According to HSE06, monoclinic CaAuO2 (#12) has a calculated band gap of 2.20 eV.

At the r²SCAN level, monoclinic Ag3Al2GaO6 (#12) shows a ΔHf of -1.93 eV atom⁻¹.

According to PET-MAD-S 1.6 (machine-learned potential), monoclinic CaTlSbI4Br2 (#5) has a lowest q = 0 optical phonon frequency ν_opt (minus sign if imaginary) of 19.39 cm-1.

At the r2SCAN+SOC level, CaLa2Zn3 (P4/mmm) shows a mean atomic volume of 25.9 Å3/atom.

At the PBEsol level, MgZn3S3Se (P3m1) shows a calculated band gap of 1.61 eV.

At the r²SCAN level, orthorhombic Ti5Pt3 (#65) shows a crystal density of 10.86 g/cm^3, an average nearest-neighbor distance of 2.740 angstrom, an a-axis lattice constant of 7.839 angstrom, a unit cell dimension b of 8.192 angstrom, a lattice parameter c of 3.929 angstrom and a Ti-site bond distance averaged over the first neighbor shell of 2.812 angstrom.

According to r²SCAN, cubic BaCaScTaO6 (#216) has a crystal density of 6.177 g/cm^3, an average nearest-neighbor distance of 2.170 angstrom, an a-axis lattice constant of 8.128 angstrom, a mean nearest-neighbour (NN) distance of barium for a coordination number of 12 of 2.874 angstrom and a mean nearest-neighbour (NN) distance of calcium for a coordination number of 12 of 2.874 angstrom.

At the mBJ level, rhombohedral BaCdO2 (#166) (remark: doubtful) shows a mh* (harmonic average over directions) of 1.047 m_0.

According to PBEsol, tetragonal ScMg2Sb (#123) has a crystal density of 4.197 g/cm^3, an average nearest-neighbor distance of 3.054 angstrom, an a-axis lattice constant of 4.318 angstrom, a lattice parameter c of 4.568 angstrom and an average Mg-site bond length (12 nearest neighbors) of 3.113 angstrom.

According to BEEF-vdW, trigonal Li2BaO2 (#164) has a mean atomic volume of 14.2 Å3/atom.

At the PBEsol level, monoclinic KLa2NbO6 (#12) (biaxially strained by +1% in the (001) plane) shows an E_strained − E_unstrained of 1.890 meV per atom and an average in-plane stress (σxx + σyy)/2 (tensile > 0) of 1.927 GPa.

According to PET-OMAD-S (machine-learned potential), rhombohedral Rb2LuGaBr6 (#148) (remark: doubtful: the cell is unstable against strain in DFT) has an isotropic shear modulus μ (Hill approximation) of 6.94 GPa, a modulus of elasticity (Hill average) of 18.46 GPa, a second-order elastic constant C11 of 32.20 GPa, a second-order elastic constant C12 of 17.19 GPa, a second-order elastic constant C13 of 12.05 GPa and a second-order elastic constant C33 of 21.08 GPa.

According to PET-OMAD-S (machine-learned potential), Cd4SSeTe2 (Amm2) has a θD from elastic constants of 171.4 K.

According to LDA, hexagonal CuInSn (#186) has a ΔHf of 0.11 eV atom⁻¹.

According to PBEsol, tetragonal In2AlAs2Sb (#119) (6 GPa) has a lowest q = 0 optical phonon frequency ν_opt (minus sign if imaginary) of 23.71 cm-1, a directionally averaged lattice thermal conductivity κL at 300 K of 3.806 W m-1 K-1, a κph(300 K) perpendicular to the c axis of 4.580 W m-1 K-1 and a direction-averaged lattice contribution to the thermal conductivity at 300 K with every element isotopically pure of 3.810 W m-1 K-1.

According to PET-OMAD-S (machine-learned potential), orthorhombic Ga4BSb5 (#44) has a mean atomic volume of 26.0 Å3/atom.

According to MACE-MPA-0 (machine-learned potential), trigonal CsZnBiF6 (#149) (biaxially strained by -1.5% in the (10-10) plane) has an E_strained − E_unstrained of 0.871 meV per atom and an average in-plane stress (σxx + σyy)/2 (tensile > 0) of -0.408 GPa.

At the PBEsol level, rhombohedral Ba2SrW2O9 (#166) (applied [1-100]–[0001] shear of +3.38%) (remark: without LO-TO splitting) shows a highest phonon wavenumber at q = 0 (without LO–TO splitting) of 873 cm-1.

At the PET-OMAD-S (machine-learned potential) level, Sc2Y (I4/mmm) shows a B0 of 45 GPa.

According to B1WC, R-Nb2O5 (applied [010]–[001] shear of +3.6%) has a calculated min. direct gap of 4.294 eV. Experiment gives unstrained Nb2O5 (orthorhombic, Pbam) a band gap of 3.5 eV.

According to PBEsol, trigonal HfZrC (#156) has a θD from elastic constants of 332.7 K.

According to PET-OMat-S (machine-learned potential), cubic AgSnSb (#216) has a ΔHf of 0.03 eV atom⁻¹.

At the r²SCAN level, tetragonal Mg2CdZn2Se5 (#119) shows a crystal density of 4.508 g/cm^3, an average nearest-neighbor distance of 2.526 angstrom, an a-axis lattice constant of 4.141 angstrom, a lattice parameter c of 29.50 angstrom and an average Se-site bond length (4 nearest neighbors) of 2.544 angstrom.

According to DD-RSH-CAM, Sb2S2Te (R3m) has a calculated min. direct gap of 0.786 eV.